Simulation summary

compound; symmetry; system; functional; remark; result
Mn₂O₇Sr₃; I4/mmm, tetragonal; iron incorporated on the manganese sublattice, 1 out of 8; DFT-r2SCAN; not the ground state; "cell spin magnetic moment 25 Bohr magnetons; highest spin moment of any atom 3.106 Bohr magnetons"
Hf3GeO8; P2/m; Y substituting for Hf (site 1 of 2), 1 in 6; DFT-r2SCAN; -; "cell spin magnetic moment 1 Bohr magnetons; highest spin moment of any atom 0.768 Bohr magnetons"
alpha-O₂Te; -; iridium incorporated on the tellurium sublattice, 6.25% Ir doping; DFT-r2SCAN; -; "cell spin magnetic moment 1 Bohr magnetons; highest spin moment of any atom 0.524 Bohr magnetons"
Cr₃NPt; R-3m, rhombohedral; oxygen incorporated on the nitrogen sublattice, 1 out of 7; DFT-r2SCAN; doubtful: the cells may be in different spin or electronic states, so their differences needn't come from the stated change; cell spin magnetic moment 49.15 Bohr magnetons